When SBr4 (I-43m) is calculated with r2SCAN+rVV10, the calculated density is 3.97 g/cm³, the signed distance to the hull of all other phases (positive above) is 78 meV atom⁻¹ and the cohesive energy per atom is 1.77 eV per atom. We ran r2SCAN on orthorhombic Ge2Mn5Si (Cmcm, No. 63) and found that its calculated density is 6.90 g/cm³, its signed distance to the hull of all other phases (positive above) is 4 meV atom⁻¹, its cohesive energy per atom is 3.82 eV per atom and its DOS at the Fermi level is 0.38 per eV per atom. When hexagonal CrH3K (P63/mmc, No. 194) is calculated with r2SCAN, the calculated density is 2.06 g/cm³, the signed distance to the hull of all other phases (positive above) is 65 meV atom⁻¹, the cohesive energy per atom is 2.42 eV per atom and the DOS at the Fermi level is 0.10 per eV per atom. When tetragonal CaGe6Ir2U (P4mm, No. 99) is calculated with PBE, the calculated density is 9.30 g/cm³, the signed distance to the hull of all other phases (positive above) is 64 meV atom⁻¹, the cohesive energy per atom is 4.92 eV per atom and the DOS at the Fermi level is 0.92 per eV per atom. Measurements on AgSbF6 (KSbF6 type, cubic, Ia-3) find a density of 4.75 g/cm³ (pycnometry). When cubic silver(I) hexafluoroantimonate (Fm-3m, No. 225) is calculated with PBE, the calculated density is 3.35 g/cm³, the signed distance to the hull of all other phases (positive above) is -54 meV atom⁻¹ and the cohesive energy per atom is 3.53 eV per atom. When Ba3FeRuO7 (I4mm) is calculated with r2SCAN, the calculated density is 6.48 g/cm³, the signed distance to the hull of all other phases (positive above) is 29 meV atom⁻¹, the cohesive energy per atom is 5.37 eV per atom and the DOS at the Fermi level is 0.09 per eV per atom. Measurements on As2K2S6Sn (phase not stated) find a density of 3.18 g/cm³ (calculated from X-ray cell). When trigonal As2K2S6Sn (P-3, No. 147) is calculated with PBE, the calculated density is 3.04 g/cm³, the signed distance to the hull of all other phases (positive above) is -14 meV atom⁻¹ and the cohesive energy per atom is 3.27 eV per atom. When monoclinic Cr5NaSe2Te6 (C2/m, No. 12) is calculated with r2SCAN, the calculated density is 5.61 g/cm³, the signed distance to the hull of all other phases (positive above) is 11 meV atom⁻¹, the cohesive energy per atom is 3.29 eV per atom and the DOS at the Fermi level is 0.04 per eV per atom. We ran r2SCAN on hexagonal Au3LiSn4 (P63mc, No. 186) and found that its calculated density is 9.70 g/cm³, its signed distance to the hull of all other phases (positive above) is -25 meV atom⁻¹, its cohesive energy per atom is 3.36 eV per atom and its DOS at the Fermi level is 0.27 per eV per atom. When LiTbMgHg4 (P4/nmm) is calculated with r2SCAN, the calculated density is 11.08 g/cm³, the signed distance to the hull of all other phases (positive above) is 37 meV atom⁻¹ and the DOS at the Fermi level is 0.27 per eV per atom. When Y3ScO4Br4 (Amm2) is calculated with vdW-DF3-opt2, the calculated density is 4.94 g/cm³ and the signed distance to the hull of all other phases (positive above) is 14 meV atom⁻¹. Experimentally, K0.5Li0.5MnSi2O6 (C2/m) has a density of 3.26 g/cm³ (norrishite, printed as specific gravity). When monoclinic ordered K0.5Li0.5MnSi2O6 (C2/m, No. 12) is calculated with r2SCAN+U, the calculated density is 3.24 g/cm³ and the signed distance to the hull of all other phases (positive above) is -24 meV atom⁻¹.